Simulation summary

Q: What does harmonic transition-state theory on RPBE//rev-vdW-DF2 give for bond cleavage in adsorbed SiCl2I2 yielding SiClI2* + Cl* on the Mo/Si termination of tetragonal MoSi2(110)?
A: The log10 of the forward rate constant in s⁻¹ (200 °C) is 9.8, the log10 of the forward rate constant in s⁻¹ (300 °C) is 10.3, the log10 of the forward rate constant in s⁻¹ (400 °C) is 10.6, the log10 of the backward rate constant in s⁻¹ (300 °C, per site at unit coverages) is 2.9 and the log10 of the reaction probability per collision from the gas (300 °C) is 0.0.

Task: estimate the LAK on r2SCAN geometries result for an In atom (bonded to 6 O; 3.75 Å from the defect) at an O vacancy holding two H (charge +2; as one H on metal and a hydroxyl; the missing O was bonded to 2 In, 1 Ga and 1 Zn; nearest metals In at 2.1 Å, Zn at 2.2 Å, In at 2.2 Å, Ga at 2.4 Å and Ga at 3.7 Å) in amorphous In-Ga-Zn oxide (In:Ga:Zn = 10:1:1) (remark: such values missed their lab check, which had only other elements; a learned potential made the glass).
Answer: quadrupole coupling C_Q of ¹¹⁵In 236 MHz

Q: What does harmonic transition-state theory on optB88-vdW//rev-vdW-DF2 give for Ti(N(CH3)2)2Cl2* + AlH(CH3)2* → Ti(N(CH3)2)2Cl* + AlH(CH3)2Cl* on the Al-terminated Al3Ti(110) surface (remark: the same calculation in rev-vdW-DF2 missed its lab check on barriers; the program warned about an electronic state)?
A: The log10 of the forward rate constant in s⁻¹ (200 °C, per site at unit coverages) is 7.2, the log10 of the forward rate constant in s⁻¹ (300 °C, per site at unit coverages) is 8.3, the log10 of the forward rate constant in s⁻¹ (400 °C, per site at unit coverages) is 9.0 and the log10 of the backward rate constant in s⁻¹ (300 °C, per site at unit coverages) is 7.0.

Q: What does r2SCAN+rVV10 give for SiH4 on am-SiO2 with a surface OH concentration of 4.1×10¹⁴ cm⁻² (adsorbed as the whole molecule, 0.69 per square nanometre) (remark: one small patch, and a learned potential made the glass; the surface is metastable, as it has a lower form)?
A: The shortest nonbonded distance from adsorbate Si to surface O is 3.22 Å and the largest change in Si-H bond length on adsorption is 0.008 Å.